DFT results

Compound, Space group, Case, Theory, Scalar surface stress ½ Tr f (positive if tensile) [N/m]
orthorhombic scandium platinum silicide ScPtSi, Pnma, "(100) surface plane, top layer half a plane of Sc, then PtSi", r²SCAN, 0.4
trigonal bismuth titanium tantalum oxide BiTiTaO₆, P-31c, "(0001) surface plane, top layer half a plane of Bi, then 3 O", r²SCAN, -0.9
triclinic manganese indium fluoride MnInF₃, P-1, "(001) surface plane, top layer In, then F", r2SCAN+U+rVV10, 1.0
Sr2NiScPO3, P4/nmm, "(110) surface, ending in half a plane of NiO2 over Sr2ScPO", r²SCAN, -0.3
tetragonal Si₃C, P-4m2, "(100) surface plane, top layer half a plane of SiC, then 2 Si", r²SCAN, 3.8
Co3In2O8, C2/m, "(31-1) surface, ending in 2 O over Co", r²SCAN, 2.3
tetragonal terbium silver silicide TbAg₂Si₂, I4/mmm, "(112) surface plane, top layer Si, then TbAg₂", r²SCAN, 1.5
La6Ir2Te3Se, C2/m, "(001) surface, ending in half a plane of Se over La", r2SCAN+rVV10, 0.3
tetragonal yttrium ruthenium phosphide YRu₂P₂, I4/mmm, "(103) surface plane, top layer Ru, then P", r²SCAN, 1.6
monoclinic LaMnTeO₆, C2/c, "(011) surface plane, top layer 2 O, then 2 O and MnTe", r2SCAN+U, 1.9
B2 YbTl, -, "(110) surface plane, top layer YbTl, then YbTl", r²SCAN, 0.8
orthorhombic strontium scandium sulfide SrSc₂S₄, Pnma, "(100) surface plane, top layer Sr, then S", r²SCAN, -0.2
orthorhombic iridium silicide Ir₃Si₄, Pnma, "(001) surface plane, top layer Ir, then Si and IrSi", r²SCAN, 1.0
monoclinic manganese niobium oxide MnNbO₄, C2/m, "(010) surface plane, top layer MnNbO₄, then MnNbO₄", r2SCAN+U, 2.9
tetragonal Co-Ni-Cu compound Co₂Ni₃Cu, P4/mmm, "(100) surface plane, top layer half a plane of Ni, then Co₂Cu", r²SCAN, 1.5
monoclinic K₃BP₂, C2/c, "(11-1) surface plane, top layer K, then P", r2SCAN+rVV10, 0.2
Ag6GeO4(SO4), I41/amd, "(101) surface, ending in half a plane of Ag2O2 over 2 O", r²SCAN, 0.5
orthorhombic Dy-Au-Al compound DyAuAl, Pnma, "(101) surface plane, top layer Dy₂Au, then Al", r²SCAN, 0.2
Ag3AsSe3, R3c, "(11-20) surface, ending in Ag over AgSe", r²SCAN, -0.6
orthorhombic CuRhSiS₄, Imma, "(101) surface plane, top layer half a plane of Si, then Cu", r²SCAN, -0.1
FeB-type ZrGe, -, "(100) surface plane, top layer Ge, then Zr", r²SCAN, 2.0
B32 NaIn, -, "(111) surface plane, top layer Na, then In", r²SCAN, 1.4
FeTe2, Pa-3, "(100) surface, ending in Te over Fe", r²SCAN, 0.7
orthorhombic LaAsS, Pnma, "(100) surface plane, top layer S, then La", r²SCAN, 2.2
tetragonal nickel rhodium arsenide NiRhAs, P4/nmm, "(100) surface plane, top layer NiRhAs, then NiRhAs", r²SCAN, 1.3
tetragonal LaRhAsN, P4/nmm, "(102) surface plane, top layer half a plane of N, then Rh", r²SCAN, -0.5
monoclinic ordered SrSn₀.₅Ge₀.₅, P2₁/m, "(10-1) surface plane, top layer 2 Sr, then SnGe", r²SCAN, 0.6
monoclinic V-Mo compound V₅Mo₂, C2/m, "(010) surface plane, top layer V₅Mo₂, then V₅Mo₂", r²SCAN, 3.2
Ba2GeAs2, P21/c, "(11-1) surface, ending in As over Ba", r2SCAN+rVV10, 0.4
BaNb2V2O11, R-3m, "(0001) surface, ending in half a plane of Ba over O", r²SCAN, 0.1
tetragonal La-Ni-Sn compound LaNi₂Sn₂, I4/mmm, "(001) surface plane, top layer half a plane of La, then Sn", r²SCAN, 0.1
rhombohedral lanthanum zinc nitride La₃ZnN, R-3c, "(0001) surface plane, top layer half a plane of N, then La₃Zn", r2SCAN+rVV10, 0.7